Computed values

With DFT-LDA, we obtain for Ta5Cu3 in P4/mmm a DOS near EF (about ±0.2 eV) of 0.739 states/eV per atom. Calculations on Pb6SnSSe6 in #160 with GGA-PBEsol (remark: without LO-TO splitting) yield a highest Γ-point phonon frequency of 206 cm^-1. Calculations on CdPbTeO6 in P312 with r²SCAN yield a ρ of 7.724 g/cm3, an average nearest-neighbor distance ⟨dNN⟩ of 2.007 angstrom, an a-axis length of 5.424 angstrom, a c of 4.584 angstrom and a ⟨d⟩ from the Cd site to its 6 NNs of 2.236 angstrom. Calculations on Fe5Ru4Si3 in #44 with optPBE-vdW yield a net spin moment of 1.03 μB/atom. Calculations on PtRhNiAl3 in #99 with SCAN+rVV10 yield a DOS near EF (about ±0.4 eV) of 0.379 states/eV per atom. Calculations on Zr8V in I4/mmm (+3% biaxial strain in the (001) plane) with GGA-PBEsol (remark: doubtful) yield an E(ε) − E(0) of 12.29 meV per atom. With vdW-DF3-opt1, we obtain for Rh8Al5Ga3 in #146 (remark: doubtful: it includes the strain energy of another functional's geometry) an energy per atom referenced to the P1-ordered phase with 58% unlike pairs of -0.565 meV per atom. With rVV10, we obtain for C26H26F2N2S3 in #2 an average electron effective mass of 3.23 m_e. With r²SCAN+D3(BJ), we obtain for α-carbon monoxide in #198 a modulus of rigidity (Hill average) of 1.52 GPa, an isotropic Young's modulus in the Voigt–Reuss–Hill (VRH) scheme of 4.05 GPa, a C11 of 4.61 GPa, a C12 of 3.67 GPa and a C44 of 3.15 GPa. When CO (P213) is measured, the C11 is 2.41 GPa (α, 61 K, ultrasonic) and the C12 is 1.44 GPa (α, 61 K, ultrasonic). With GGA-PBEsol, we obtain for Pt3Al in #139 a DOS near EF (about ±0.2 eV) of 0.953 states/eV per atom and a Fermi-surface average of vF of 3.027 10⁵ m/s. With r²SCAN, we obtain for MnFe8Pt in Cmmm (remark: doubtful: it includes the strain energy of another functional's geometry) a ΔHf of -0.06 eV/atom. Calculations on MgSnP2O8 in C2/m (+1% biaxial strain in the (010) plane, other dimensions held) with GGA-PBEsol yield an E(ε) − E(0) of 0.742 meV per atom and an average of the two in-plane principal stresses (tension taken as positive) of 1.577 GPa. Calculations on B-Ta2O5 in C2/c (+2% biaxial strain in the (100) plane) with GGA-PBEsol (remark: doubtful) yield a direction-averaged hole mass mh (harmonic mean) of 4.574 m_e. With PET-OMat-S (machine-learned potential), we obtain for Ru6Al5Sn in #65 a mean atomic volume of 14.1 Å³ per atom. Calculations on BaSrCa2Bi2O in #107 with AK13 yield a direction-averaged optical dielectric constant of 7.804 and an orientationally averaged refractive index in the long-wavelength limit of 2.793. Calculations on LaAlTa2O8 in #82 with mBEEF yield a direction-averaged hole mass mh (harmonic mean) of 1.649 m_e.